[rev-vdW-DF2//r²SCAN+rVV10] clean Si(001)-2×1 with rebonded SB steps, reaction AsH2C(CH3)3(g) → AsHC(CH3)3* + H* (dissociative adsorption) at the two atoms of the upper terrace's last dimer (bare Si and bare Si), 4.73 nm² cell (remark: not checked against measurements; a bare dimer is flat rather than buckled in some state; a structure isn't fully relaxed; the steps were kept buckled, though a level form with spins is lower in some methods): reaction energy from separated reactants to product = -2.29 eV
[rev-vdW-DF2] CO on (131)-oriented C54 TiSi2 with a mixed Si/Ti terminating layer (crystal axes chosen so that a < b < c) (remark: this method missed its lab check): adsorption energy (negative values indicate binding) = -1.86 eV, E_f [CH4(g)/H2O(g)/H2(g) reference] = 0.89 eV
[harmonic transition-state theory on r²SCAN+rVV10//rev-vdW-DF2] surface reaction CH2C(O)CHC(CH)O_ads → CH2C(O)CHCO_ads + CH_ads over Rh(111) (remark: the same calculation in rev-vdW-DF2 missed its lab check on barriers; the slab's lower magnetic state isn't used): decadic logarithm of the forward rate coefficient in s⁻¹ at 200 °C = 7.8, decadic logarithm of the forward rate coefficient in s⁻¹ at 300 °C = 8.7, decadic logarithm of the forward rate coefficient in s⁻¹ at 400 °C = 9.4, log10 kb (s⁻¹ per site, unit coverages) at 300 °C = 1.2
[CCSD(T)//ωB97X-D3(BJ)] the gas-phase dissociative electron attachment e⁻ + NH2OH → HONH⁻ + H, parent molecule: hydroxylamine (remark: not checked against measurements): Eth (thermochemical, 0 K) = 3.50 eV
[RPBE//rev-vdW-DF2] formation of Al(CH3CH(CH2)CH3)3I* and TiI3* from Al(CH3CH(CH2)CH3)3* and TiI4* on the Al termination of γ-TiAl(110) (remark: this method puts whole depositions too far uphill; may include the slab's own magnetism; an adsorbed state has a lower form, perhaps behind a barrier): reaction energy with each species adsorbed separately = -1.39 eV
[r²SCAN + T-matrix and Boltzmann transport] Ge, carbon in an interstitial position (C_i), 1 × 10²⁰ cm⁻³ defects in the +1 charge state, 1 unpaired electron each, excluding scattering by free carriers (remark: this method missed its lab check on dopants that give free carriers; leaves out scattering by the defect's spin or reorientation; rough, as its electronic state depends on the k-points): loss of lattice thermal conductivity (LTC) at 300 K = 43 %, Δ(1/κ) at 300 K = 12 m K/kW
[r²SCAN ΔSCF on r²SCAN+rVV10 geometries] O-covered Mo(110) (0.50 ML, threefold sites, 2×1), N atom (in N2; bonded to N, and to Mo of the surface) of reacted N2O (split into N2 (on Mo) and O (on Mo)), surface coverage 0.89 nm⁻² (remark: not checked against measurements; other products may be lower): N 1s BE shift vs. N bound to N in N2O(g), with the adsorbate-free surface's work function added = -3.16 eV, initial-state part of the N 1s XPS chemical shift relative to nitrogen bonded to one neighboring nitrogen in N2O vapor (work function of the surface before adsorption added) = 1.41 eV, final-state term of the N 1s CLS (ref. N bound to N in gas-phase N2O, adsorbate-free surface WF added) = -4.57 eV
[LAK with a full core hole on r²SCAN geometries] low-density amorphous InGaZnO4 (5.53 g/cm³), O atom (neighbours Ga at 1.80 Å (which has 3 O), Zn at 2.20 Å (5 O), In at 2.22 Å (5 O), In at 2.40 Å (6 O); 2.51 Å from the defect) at an O vacancy (charge +2; the missing O was bonded to 2 In, 1 Ga and 1 Zn; nearest metals Ga at 2.2 Å, In at 2.3 Å, In at 2.6 Å, Zn at 3.7 Å and Zn at 3.7 Å), 1 eV line broadening, absolute energy scale set by the measured peak of ZnO (remark: such values missed their lab check; a learned potential made the glass; includes a lasting rearrangement of the glass): O K-edge absorption onset at a cross section of 0.25 Mb = 530.85 eV, E_centroid (O K-edge XAS, 528–548 eV) = 537.92 eV, E_peak (O K-edge XAS, peak 1 of 2) = 532.6 eV, energy of the 2nd of 2 maxima in the oxygen K-edge X-ray absorption spectrum = 537.8 eV